According to DFT-r2SCAN, Mg4Ag5In (P4/mmm) has an electrons per atom (filled shells, Ag 4d) of 9.9, a band centre from the Fermi level (filled shells, Ag 4d) of -5.41 eV, an electrons per atom (filled shells, In 5s) of 1.4, a band centre from the Fermi level (filled shells, In 5s) of -5.65 eV, an electrons per atom (filled shells, In 5p) of 2.6 and a band centre from the Fermi level (filled shells, In 5p) of -3.43 eV. According to DFT-r2SCAN, Pt2CuAu6 (C2/m) has a plasma frequency of 6.30 eV, a rms Fermi velocity of 8.44 ×10⁵ m/s, a resistivity times mean free path of 11.1 ×10⁻¹⁶ Ω m², a lowest plasma frequency of 6.08 eV, a highest plasma frequency of 6.62 eV and a resistivity times mean free path along best axis of 10.4 ×10⁻¹⁶ Ω m². According to DFT-HSE06, AgMn3(H2AsO4)(AsO4)2 (C2/c) has a computed band gap of 2.99 eV. According to DFT-r2SCAN, VPd6Sn (P4/mmm) has a computed band gap with spin-orbit coupling of 0.00 eV. According to r2SCAN+rVV10, BaSbF (P21/m) has a nearest neighbours (Ba–F) of 2.65 Å and a nearest neighbours (Sb–Sb) of 2.95 Å. According to DFT-r2SCAN, Ca2NpTcN5 (Cmc21) has a hole mass (along a) of 0.98 m_e, a hole mass (along c) of 4.0 m_e and a hole mass (along b) of 32 m_e. According to DFT-r2SCAN, Pd4Ag3Sb (I4/mmm) has an interband ε2 (3 eV) of 9.0 and an interband ε2 (5 eV) of 5.5. According to r2SCAN+rVV10, RbLu5Te8 (C2/m) has a field gradient Vzz (Rb) of 2.53 ×10²¹ V/m², a field gradient's asymmetry (Rb) of 0.88, a quadrupole coupling size (Rb) of 8.15 MHz and a highest NQR line (Rb) of 4.57 MHz. At the DFT-r2SCAN level, RhIrAl2 (P4/mmm) shows a states at Fermi level with spin-orbit coupling of 0.26 per eV per atom and a cohesive energy with spin-orbit coupling of 5.80 eV/atom. At the DFT-r2SCAN level, the 119Sn Mössbauer spectrum of Cu2Au8Sn (Cmmm) shows an isomer shift against CaSnO3 or SnO2 (Sn) of 1.92 mm/s, a quadrupole splitting (Sn) of -0.98 mm/s, a field gradient Vzz (Sn) of 10.9 ×10²¹ V/m² and a field gradient's asymmetry (Sn) of 0.72. At the DFT-r2SCAN level, Ta4AlC2As (P-6m2) shows a states at Fermi level with spin-orbit coupling of 0.34 per eV per atom. According to r2SCAN+U+rVV10, CoGa2I8 (C2/m) has a nearest neighbours (Ga–I) of 2.51 Å and a nearest neighbours (Co–I) of 2.79 Å. At the DFT-r2SCAN level, Y2MgRu2 (C2/c) shows a magnetisation of 0.091 T and a spin polarisation at Fermi level of -22 %. According to DFT-r2SCAN, La2PdAg (P21/m) has an interband ε2 (3 eV) of 9.9 and an interband ε2 (5 eV) of 5.9. According to r2SCAN+U, Rb2AgCoO4 (Amm2) has a computed band gap of 1.61 eV. According to DFT-r2SCAN, Ir6ZnGa5 (Cmmm) has a field gradient Vzz (Zn) of 0.13 ×10²¹ V/m², a field gradient's asymmetry (Zn) of 0.28, a quadrupole coupling size (Zn) of 0.374 MHz and a highest NQR line (Zn) of 0.110 MHz. According to r2SCAN+rVV10, Ta2RhSe6 (C2/m) has a volume of 22.3 Å³ per atom. At the r2SCAN+U level, Ca2MnTaO6 (P21/m) shows a hole mass (at 9° from a) of 4.0 m_e, a hole mass (along b) of 8.2 m_e and a hole mass (at 9° from the normal to the ab plane) of 22 m_e. According to r2SCAN shifted to the HSE06 gap, Cu2ZnZrS4 (I-42m) has a computed onset above band gap of 0.28 eV, an onset of direct absorption at 10 per μm of 2.87 eV, a direct absorption at 589 nm of 0.00 per μm and an efficiency of an ideal solar cell 0.5 μm thick by direct absorption of 13.7 %. At the DFT-r2SCAN level, KSn2(PO4)3 (R-3c) shows a distance to the next valence band of 0.05 eV. According to r2SCAN+U, CrP2O7 (P21/c) has a site moments (Cr) of 1.75 μB. According to r2SCAN+rVV10 shifted to the HSE06 gap, KTlB2Cl8 (R-3) has a refractive index at long wavelengths of 1.75, an electronic permittivity of 3.06, a refractive index at 589 nm of 1.77, a birefringence at long wavelengths of 0.000, a birefringence at 589 nm of 0.001 and a Abbe number of 42. According to DFT-r2SCAN, Ni6PtGa (P-6m2) has a formation energy of -0.14 eV per atom. At the DFT-r2SCAN level, Ti2MoRh (P4/mmm) shows a field gradient Vzz (Ti) of 1.13 ×10²¹ V/m², a field gradient's asymmetry (Ti) of 0.47, a quadrupole coupling size (Ti) of 6.77 MHz, a highest NQR line (Ti) of 1.42 MHz, a field gradient Vzz (Mo) of -6.24 ×10²¹ V/m² and a field gradient's asymmetry (Mo) of 0.00.